First-principles data

MACE-MPA-0 (machine-learned potential) predicts that platinum at the iridium position (PtIr) (site 2 of 2) in orthorhombic Ir$_{2}$Mo in Pnma, no. 62 (substitution level 1/16) has a substitution energy of 0.15 eV.
HSE06 hybrid DFT gives mercury at the copper position (HgCu) in orthorhombic CuYSrSeTe$_{2}$ in Cmcm, no. 63 (substitution level 1/6) (remark: doubtful: it includes the strain energy of another functional's geometry) a substitution energy of 1.79 eV.
HSE06 hybrid DFT gives Ag substituting for V in tetragonal scheelite BiVO4 in I41/a (1 in 4) (remark: doubtful: it includes the strain energy of another functional's geometry) a substitution energy of 12.66 eV.
PET-OMat-S (machine-learned potential) gives aluminum at the indium position (AlIn) (site 1 of 3) in orthorhombic In$_{3}$NAsSb in Imm2, no. 44 (substitution level 1/15) a substitution energy of -0.96 eV.
r2SCAN meta-GGA gives lead at the indium position (PbIn) (site 2 of 3) in monoclinic Al$_{4}$In$_{3}$As$_{5}$Sb$_{2}$ in Cm, no. 8 (substitution level 1/9) a substitution energy of 1.52 eV.
r2SCAN meta-GGA predicts that Ru substituting for Fe in ZrFeZn4 in F-43m (1 in 4) has a substitution energy of -2.06 eV.
HSE06 hybrid DFT gives indium at the tantalum position (InTa) (12-fold site) in tetragonal Ta$_{3}$B$_{2}$ in P4/mbm, no. 127 (substitution level 1/18) a substitution energy of 2.56 eV.
GAM predicts that B substituting for C in V4AlC2 in Cmcm (1 in 12) (remark: doubtful: it includes the strain energy of another functional's geometry) has a substitution energy of -0.10 eV.
DFT (PBEsol) gives a substitutional aluminum atom (AlAg) in fcc metallic silver (substitution level 1/27) a substitution energy of -0.30 eV.
r2SCAN+SOC gives aluminum at the indium position (AlIn) (site 3 of 5) in monoclinic Sn$_{3}$In$_{5}$Au$_{4}$ in Cm, no. 8 (substitution level 1/15) (remark: doubtful: it includes the strain energy of another functional's geometry) a substitution energy of 0.01 eV.
DFT (PBEsol) gives gold at the silver position (AuAg) in hexagonal Sn$_{3}$AgZr$_{5}$ in P6$_{3}$/mcm, no. 193 (substitution level 1/4) a substitution energy of -0.84 eV.
DFT (PBEsol) predicts that calcium at the magnesium position (CaMg) in tetragonal MgNaSb in P4/nmm, no. 129 (substitution level 1/16) has a substitution energy of -0.40 eV.
DFT (PBEsol) gives bismuth at the tellurium position (BiTe) (site 3 of 7) in monoclinic ordered Hg$_{0.125}$Zn$_{0.875}$Se$_{0.125}$Te$_{0.875}$ in Pm, no. 6 (substitution level 1/14) a substitution energy of 1.42 eV.
HSE06 hybrid DFT predicts that Ti substituting for V in V3Ni in Pm-3n (1 in 24) has a substitution energy of -0.10 eV.
r2SCAN meta-GGA predicts that Li substituting for Al in B2 RuAl in Pm-3m (1 in 16) has a substitution energy of 2.70 eV.
DFT (PBEsol) predicts that Au substituting for Pd (site 1 of 3) in La2Pd4As3P in P-4m2 (1 in 16) has a substitution energy of 0.79 eV.
rSCAN gives indium at the magnesium position (InMg) in half-Heusler NiMgSb in F$\bar{4}$3m, no. 216 (substitution level 1/8) (remark: doubtful: it includes the strain energy of another functional's geometry) a substitution energy of 0.58 eV.
r2SCAN meta-GGA predicts that gallium at the silicon position (GaSi) in triclinic Cu$_{5}$Si$_{2}$S$_{7}$ in P1, no. 1 (substitution level 1/4) has a substitution energy of 0.05 eV.
r2SCAN meta-GGA gives Ga substituting for As in Ti2As in Pnma (1 in 8) a substitution energy of 1.87 eV.
r2SCAN+rVV10 gives bismuth at the selenium position (BiSe) (site 5 of 5) in trigonal ordered Ga$_{0.625}$Al$_{0.375}$Te$_{0.375}$Se$_{0.625}$ in P3m1, no. 156 (substitution level 1/15) a substitution energy of 2.07 eV.
PET-OMat-S (machine-learned potential) gives bismuth at the silver position (BiAg) in rhombohedral Ag$_{3}$SrSe$_{3}$ in R$\bar{3}$, no. 148 (substitution level 1/12) a substitution energy of -0.81 eV.
DFT (PBEsol) gives rhenium at the germanium position (ReGe) (site 2 of 2) in α-trigermanium tetranitride (substitution level 1/12) (remark: doubtful: two programs disagree under PBEsol) a substitution energy of 3.19 eV.
PET-OMat-S (machine-learned potential) gives hafnium at the scandium position (HfSc) in rhombohedral InZnPd$_{4}$Sc$_{2}$ in R$\bar{3}$m, no. 166 (substitution level 1/8) a substitution energy of 0.46 eV.
HSE06 hybrid DFT predicts that In substituting for Mg in MgCo2P2 in I4/mmm (1 in 5) (remark: doubtful: it includes the strain energy of another functional's geometry) has a substitution energy of 2.26 eV.
r2SCAN meta-GGA predicts that lithium at the zinc position (LiZn) (next to 4 Ca and 4 La) in tetragonal Zn$_{3}$La$_{2}$Ca in P4/mmm, no. 123 (substitution level 1/12) has a substitution energy of 0.50 eV.
r2SCAN meta-GGA predicts that silicon at the antimony position (SiSb) in rhombohedral Y$_{8}$Sb$_{3}$Te$_{4}$S in R$\bar{3}$m, no. 166 (substitution level 1/6) has a substitution energy of 0.38 eV.
r2SCAN+rVV10 gives zinc at the titanium position (ZnTi) in tetragonal strontium titanium trioxide (substitution level 1/8) a substitution energy of 9.28 eV.
PET-MAD-S 1.6 (machine-learned potential) predicts that bromine at the tellurium position (BrTe) (site 6 of 7) in trigonal ScGeSb$_{3}$Te$_{7}$ in P3m1, no. 156 (substitution level 1/28) (remark: doubtful: it includes the strain energy of another functional's geometry) has a substitution energy of -0.49 eV.
SevenNet-0 (machine-learned potential) gives Cd substituting for Sc in Y2ScRh3 in P4/mmm (1 in 4) a substitution energy of 1.59 eV.
DFT-LDA gives bromine at the tellurium position (BrTe) (next to 6 Sn) in rhombohedral SnPbSeTe in R$\bar{3}$m, no. 166 (substitution level 1/8) (remark: doubtful: it includes the strain energy of another functional's geometry) a substitution energy of -0.70 eV.
r2SCAN+SOC predicts that bismuth at the tin position (BiSn) in hexagonal Sn$_{2}$Zn$_{3}$CuPt in P6$_{3}$/mmc, no. 194 (substitution level 1/12) (remark: doubtful: it includes the strain energy of another functional's geometry) has a substitution energy of 0.86 eV.
r2SCAN meta-GGA gives nickel at the ruthenium position (NiRu) (next to 2 Al, 2 Rh, 4 Ru and 6 Ti) in orthorhombic Al$_{2}$RhRu$_{3}$Ti$_{2}$ in Pmm2, no. 25 (substitution level 1/12) a substitution energy of 0.56 eV.